First-principles data

Compound  Case  Method  Remark  Increase in infrared intensity per cell (equivalent single line of the same height) [km/mol]
low-cristobalite SiO2(101) (single-silanol coverage: 4.9 nm⁻²)  gain peak (mostly the Si-O stretch of O bonded to Si and Zr) in the infrared difference spectrum (after less before, reacting groups only, field normal to the surface, 20 cm-1 line width) of the step O-SiMe3* + ZrCp(NMe2)3 → O-Zr(C5H5)(NMe2)2* + SiMe3(NMe2) (earlier: SiMe3(NMe2) binds at O-H and loses NMe2 as HNMe2), supercell cross-section 1.6 nm²  r²SCAN+rVV10  not checked against measurements; the product may have lower forms  380